Formula & Symmetry & System & Functional & Remark & Result \\
\hline
cadmium zinc oxide Cd$_{5}$ZnO$_{6}$ & C2/m & interstitial Si (Si$_{\mathrm{i}}$) & the study of a defect (r2SCAN, against HSE06's band edges) & - & E$_{form}$ (mid-gap Fermi level, growth conditions favoring the defect) -1.82 eV; energy to form the interstitial from its elemental reservoir at a mid-gap Fermi level -6.28 eV \\
calcium titanium oxide CaTi$_{2}$O$_{5}$ & Pmmn & - & DFT-HSE06 & - & calculated bandgap energy 4.83 eV \\
Mg-Hf-In compound Mg$_{2}$HfIn$_{3}$ & Cmmm & - & r2SCAN+rVV10 & - & shear modulus G 44 GPa; E 109 GPa \\
Hf-Fe-Ir compound Hf$_{2}$Fe$_{3}$Ir & P6$_{3}$/mmc & (10$\bar{1}$0) slab & RPBE & - & RPBE molecular adsorption energy of H$_{2}$O -0.70 eV \\
rubidium lead oxide Rb$_{2}$PbO$_{3}$ & Cmc2$_{1}$ & (111) slab & r2SCAN+rVV10 & - & γ$_{surf}$ 0.62 J/m2 \\
Ce3Te4 & I-43d & (332) surface & DFT-r2SCAN & - & γ$_{surf}$ 0.53 J/m2 \\
Mg-Pd-In compound MgPd$_{14}$In & P4/mmm & - & DFT-r2SCAN & - & cell volume per atom 15.3 A^3/atom \\
Chevrel-phase Mo$_{6}$Se$_{8}$Tl & - & - & DFT-r2SCAN & - & cell volume per atom 22.2 A^3/atom \\
hafnium copper germanide HfCuGe & Pnma & (210) slab & RPBE & - & ΔE_C (RPBE) 2.47 eV \\
thorium technetium silicide ThTc$_{2}$Si$_{2}$ & I4/mmm & - & DFT-r2SCAN & - & net spin moment 0.00 Bohr magnetons per atom \\
Sc8As4Se3 & C2/m & (20-1) surface & r2SCAN+rVV10 & - & γ$_{surf}$ 0.84 J/m2 \\
barium calcium germanide BaCaGe & Pnma & - & r2SCAN+rVV10 & - & E$_{form}$ -0.73 eV atom⁻¹ \\
Ga3SiCN3 & Pm & - & DFT-r2SCAN & - & shear modulus G 133 GPa; E 328 GPa \\
gold oxide Au$_{2}$O$_{3}$ & Fdd2 & - & DFT-HSE06 & - & calculated bandgap energy 2.51 eV \\
ZrCuGa2 & P4/mmm & (311) surface & DFT-r2SCAN & - & γ$_{surf}$ 1.66 J/m2 \\
copper gallium sulfide Cu$_{2}$GaS$_{3}$ & Cc & - & DFT-HSE06 & - & ρ 4.36 g/cm³; formation energy with respect to competing phases 55 meV atom⁻¹ \\
Ba$_{2}$S$_{4}$Si & P2$_{1}$/m & - & DD-RSH-CAM with spin-orbit coupling & - & calculated bandgap energy 4.95 eV \\
Nd-Pd-Sn compound Nd$_{3}$Pd$_{5}$Sn$_{5}$ & C2/m & (001) slab & DFT-r2SCAN & - & γ$_{surf}$ 1.00 J/m2 \\
Fe2O(PO4) & C2/c & - & r2SCAN+U & - & OH* binding free energy ΔG_OH 0.07 eV; oxygen evolution overpotential η 1.24 V; ΔG_O* − ΔG_OH* 2.47 eV \\
sodium bismuth telluride NaBiTe$_{2}$ & R$\bar{3}$m & - & DFT-HSE06 & - & calculated smallest direct band-gap energy E$_{g}$,dir 1.85 eV \\
Nd$_{2}$O$_{7}$Si$_{2}$ & P2$_{1}$/c & - & DFT-r2SCAN & 4f moments left out & net spin moment 0.00 Bohr magnetons per atom \\
hafnium titanium nitride HfTi$_{3}$N & C2/m & (100) slab & DFT-r2SCAN & - & E$_{vac}$ − E$_{F}$ 3.58 eV \\
Tm-Cu-Pb compound TmCuPb & P6$_{3}$mc & (20$\bar{2}$3) slab & DFT-PBEsol & - & γ$_{surf}$ 1.31 J/m2 \\
CaZrAu2Ga2 & P-6m2 & (0001) surface & DFT-r2SCAN & - & γ$_{surf}$ 1.05 J/m2 \\